{"formula": "aqueous OH⁻ cleavage transition state of the Sc-O bond in the ScCl2(H2O)-OSc(OH)2(H2O) cluster model of Sc2O3", "case": "3 further explicit waters, etchant at 1 mol/L, hydrolysis; at this point: Sc-O breaks", "xc": "ωB97M-V/SMD//B3LYP-D4", "Wiberg bond index (WBI) for the Sc-O bond to the departing group": 0.06, "intrinsic atomic orbital partial charge on the central scandium atom [e]": 1.19, "IAO charge on the leaving O [e]": -0.85}